crystal & system & theory & remark & formation energy w.r.t. CH4(g) + H2O(g) + H2(g) [eV] & coverage-induced change in adsorption energy from the clean surface (positive if weaker) [eV] \\
\hline
HCO adsorbed on Ir(111) precovered with 7.8 Cl per nm² & 1.03 nm² cell & r2SCAN+rVV10//rev-vdW-DF2 & the same calculation in rev-vdW-DF2 missed its lab check on clean surfaces; the layer rearranges into a higher form than its reference, and a lower one may exist; the search may have missed a lower arrangement of the layer & 2.06 & 0.88 \\